Q: What does BEEF-vdW on rev-vdW-DF2 geometries give for an ordered monolayer of the silanetriol C2H8O3Si (O-H* + R-Si(OH)3 → O-Si(OH)2R* + H2O, R = ethyl) on OH-terminated α-quartz SiO2(0001) with 9.7 geminal OH groups per nm² (remark: not checked against measurements; the silanes aren't cross-linked; a small difference, which magnifies errors)?
A: The energy change per molecule added on taking the packing density from 3.25 to 4.87 per nm² (negative if energy is released) is -0.1 eV.

Task: estimate the rev-vdW-DF2 result for an ordered monolayer of the carboxylic acid C9H18O2 (R-COOH → RCOO* + H*, R = octyl, H* on a surface anion) on bare monoclinic HfO2(-111) (remark: not checked against measurements; a small difference, which magnifies errors).
Answer: energy change per molecule added on taking the packing density from 2.29 to 4.58 per nm² (negative if energy is released) -2.1 eV

Q: What does optB88-vdW on rev-vdW-DF2 geometries give for an ordered monolayer of the phosphonic acid C8H19O3P (R-PO(OH)2 → RPO3H* + H*, R = octyl, H* on a surface anion) on bare rutile TiO2(110) (remark: not checked against measurements; sensitive to the slab's thickness; a small difference, which magnifies errors; at one density or more, not every molecule is bonded to the surface; at one density or more, protons moved, so the layer isn't quite the equation's product)?
A: The energy change per molecule added on taking the packing density from 3.49 to 5.23 per nm² (negative if energy is released) is -1.9 eV.

Q: What does RPBE//r2SCAN+rVV10 give for an inhibitor layer of pentanenitrile (bound by BuCN → C5H8N* + ½ H2) on bare Cu(111) (1.48 nm² cell) (remark: r2SCAN+rVV10 missed its lab check on layers' densities and losses; this layer may not form)?
A: The reaction energy per added molecule from 0 to 0.7 per nm² is 1.43 eV, the reaction energy per added molecule from 0.7 to 1.3 per nm² is 1.35 eV, the reaction energy per added molecule from 1.3 to 2 per nm² is 1.49 eV, the reaction energy per added molecule from 2 to 2.7 per nm² is 1.43 eV, the reaction energy per added molecule from 2.7 to 3.4 per nm² is 1.41 eV and the reaction energy per added molecule from 3.4 to 4 per nm² is 1.67 eV.

Task: estimate the RPBE//r2SCAN+rVV10 result for an inhibitor layer of pyridine (bound by pyridine → C5H4N* + ½ H2) on clean W(110) surface (surface cell area 1.48 nm²) (remark: r2SCAN+rVV10 missed its lab check on layers' densities and losses).
Answer: reaction energy per added molecule from 0 to 0.7 per nm² -0.77 eV, reaction energy per added molecule from 0.7 to 1.3 per nm² -0.63 eV, reaction energy per added molecule from 1.3 to 2 per nm² -0.53 eV, reaction energy per added molecule from 2 to 2.7 per nm² -0.51 eV, reaction energy per added molecule from 2.7 to 3.4 per nm² 0.36 eV and reaction energy per added molecule from 3.4 to 4 per nm² 0.60 eV

Task: estimate the optB88-vdW//r2SCAN+rVV10 result for an inhibitor layer of butylphosphonic acid (bound by BuPO3H2 → PC4H10O3* + ½ H2) on clean Pt(111) surface (surface cell area 1.67 nm²) (remark: r2SCAN+rVV10 missed its lab check on layers' densities and losses).
Answer: reaction energy per added molecule from 0 to 0.6 per nm² -0.89 eV, reaction energy per added molecule from 0.6 to 1.2 per nm² -1.33 eV, reaction energy per added molecule from 1.2 to 1.8 per nm² -1.40 eV, reaction energy per added molecule from 1.8 to 2.4 per nm² -0.86 eV, reaction energy per added molecule from 2.4 to 3 per nm² -1.10 eV and reaction energy per added molecule from 3 to 3.6 per nm² -0.70 eV

Q: What does rev-vdW-DF2 give for an ordered monolayer of the thiol C4H10S (R-SH → RS* + ½ H2, R = butyl) on bare Ru(0001) surface (remark: not checked against measurements; a small difference, which magnifies errors)?
A: The energy change per molecule added on taking the packing density from 3.97 to 4.54 per nm² (negative if energy is released) is -2.3 eV and the energy change per molecule added on taking the packing density from 4.54 to 5.29 per nm² (negative if energy is released) is -2.4 eV.

Task: estimate the optB88-vdW//r2SCAN+rVV10 result for an inhibitor layer of methanesulfonic acid (bound by MeSO3H + OH* → CH3SO3* + H2O) on a-Al2O3 slab with 7.2 surface OH per nm² (surface cell area 1.11 nm²) (remark: r2SCAN+rVV10 missed its lab check on layers' densities and losses; one patch of a glass that a learned potential made; the slab has a lower form).
Answer: reaction energy per added molecule from 0 to 0.9 per nm² -1.31 eV, reaction energy per added molecule from 0.9 to 1.8 per nm² -1.28 eV, reaction energy per added molecule from 1.8 to 2.7 per nm² -0.76 eV, reaction energy per added molecule from 2.7 to 3.6 per nm² -0.71 eV and reaction energy per added molecule from 3.6 to 4.5 per nm² 0.17 eV

Q: What does rev-vdW-DF2//r2SCAN+rVV10 give for an inhibitor layer of diethyl sulfide (bound by Et2S → C2H5S* + C2H5*) on clean Mo(110) surface (surface cell area 1.54 nm²) (remark: r2SCAN+rVV10 missed its lab check on layers' densities and losses)?
A: The reaction energy per added molecule from 0 to 0.7 per nm² is -3.54 eV, the reaction energy per added molecule from 0.7 to 1.3 per nm² is -3.39 eV, the reaction energy per added molecule from 1.3 to 2 per nm² is -3.09 eV, the reaction energy per added molecule from 2 to 2.6 per nm² is -2.64 eV and the reaction energy per added molecule from 2.6 to 3.3 per nm² is -1.04 eV.

Q: What does rev-vdW-DF2//r2SCAN+rVV10 give for an inhibitor layer of 3-hexyne (bound by hexyne + H* → C6H11*) on a-Ta2O5 slab with 4.7 surface OH per nm² (surface cell area 1.27 nm²) (remark: r2SCAN+rVV10 missed its lab check on layers' densities and losses; one patch of a glass that a learned potential made; the slab has a lower form; this layer may not form)?
A: The reaction energy per added molecule from 0 to 0.8 per nm² is -1.87 eV, the reaction energy per added molecule from 0.8 to 1.6 per nm² is -1.83 eV, the reaction energy per added molecule from 1.6 to 2.4 per nm² is -1.69 eV, the reaction energy per added molecule from 2.4 to 3.1 per nm² is -1.74 eV and the reaction energy per added molecule from 3.1 to 3.9 per nm² is -1.13 eV.

Q: What does rev-vdW-DF2 give for an ordered monolayer of the thiol C11H24OS (R-SH → RS* + H*, R = 11-hydroxyundecyl, H* on a surface anion) on pristine m-WO3(001) (remark: not checked against measurements; a small difference, which magnifies errors; at one density or more, protons moved, so the layer isn't quite the equation's product)?
A: The energy change per molecule added on taking the packing density from 1.84 to 3.69 per nm² (negative if energy is released) is -2.1 eV.

Q: What does optB88-vdW on rev-vdW-DF2 geometries give for an ordered monolayer of the phosphonic acid C8H19O3P (R-PO(OH)2 → RPO3H* + ½ H2, R = octyl) on pristine TiN(100) (remark: not checked against measurements; a small difference, which magnifies errors)?
A: The energy change per molecule added on taking the packing density from 3.20 to 3.74 per nm² (negative if energy is released) is -4.6 eV and the energy change per molecule added on taking the packing density from 3.74 to 4.48 per nm² (negative if energy is released) is -4.3 eV.